Calculated properties

| Crystal | Symmetry | Case | Functional | Remark | Result | experiment |
|---|---|---|---|---|---|---|
| half-Heusler PtScSb | - | - | r2SCAN meta-GGA | - | shear modulus 60 GPa; Young's modulus 156 GPa | - |
| triclinic In₃AgSe₅ | P1 | temperature: 300 | Boltzmann equation in PET-MAD, on a structure that the potential relaxed and DFT didn't | - | share of the lattice thermal conductivity that is tunnelling between modes at 300 K by the Boltzmann equation in a learned potential 5.55 %; share of the heat-carrying phonons' scattering that is by four-phonon collisions at 300 K by the Boltzmann equation in a learned potential 19.9 %; free path beyond which half of the heat is carried at 300 K by the Boltzmann equation in a learned potential 62.6 nm; lattice thermal conductivity along a at 300 K by the Boltzmann equation in a learned potential 1.28 W/(m K); lattice thermal conductivity along b at 300 K by the Boltzmann equation in a learned potential 1.28 W/(m K); lattice thermal conductivity along c at 300 K by the Boltzmann equation in a learned potential 1.60 W/(m K) | - |
| CaMgGeO4 | Pnma | - | derived from AMSET without the carriers' screening of phonons (r2SCAN's bands fitted to HSE06's, with spin-orbit coupling), and from the phonons' Boltzmann equation (r2SCAN+rVV10) | - | peak figure of merit with holes at 300 K for the calculated lattice 0.0092 | - |
| rhombohedral Sc₂SiS | R3̄m | - | r2SCAN meta-GGA | - | density 3.24 g/cm³; energy above competing phases 81 meV/atom; cohesive energy 5.34 eV/atom; states at Fermi level 0.24 per eV per atom | - |
| rhombohedral Ag₃Rb₃As₂ | R3̄m | - | PBEsol, with the gap widened to HSE06's | - | electronic permittivity with the gap widened to HSE06's 6.8; static permittivity with the gap widened to HSE06's 11.9 | - |
| rhombohedral BiAlCdTe | R3m | - | HSE06, of the electrons alone, at long wavelengths | - | birefringence 0.145; refractive index 3.311 | - |
| CrHf4N5 | R-3m | - | r2SCAN, for the best-conducting or the mean polarisation | above a zero of ε1 at 3.12 eV that is too damped to count | energy of the lowest plasmon for the best-conducting or the mean polarisation 16.05 eV | - |
| hexagonal Ta₇Cu₃O₁₉ | P6₃/m | - | r2SCAN+rVV10 | - | net magnetic moment 0.00 μB per atom | - |
| monoclinic Ta₂Ba₄O₉ | C2/c | - | HSE06 hybrid DFT | - | net magnetic moment 0.00 μB per atom | - |
| Ru2Si3 | Pbcn | - | r2SCAN meta-GGA | - | net magnetic moment 0.00 μB per atom | - |
| LuBeGe | P-6m2 | (11-22) surface | r2SCAN+rVV10 | - | surface energy 1.83 J/m² | - |
| K2NaGaAs2 | Ibam | - | r2SCAN+rVV10 | - | density 3.32 g/cm³; energy above competing phases -48 meV/atom; cohesive energy 2.67 eV/atom | density = 3.25 g/cm³ (X-ray density) |
| Fe13Ti7O30 | P1 | - | r2SCAN+U | - | theoretical band gap 0.75 eV | - |
| tetragonal UCuBa₂O₆ | I4/m | - | r2SCAN+U | - | net magnetic moment 0.00 μB per atom | - |
| orthorhombic BiBa₆P₃ | Pmn2₁ | - | r2SCAN+rVV10 | - | bulk modulus 29 GPa | - |
| hexagonal Ho₃N₂Se | P6₃/mmc | - | anisotropic Eliashberg theory in PBEsol | - | superconducting temperature by anisotropic Eliashberg theory 0.0 K | - |